DFT-PBEsol run on LuNi2B2C (I4/mmm) finished: volume per atom = 10.3 A^3/atom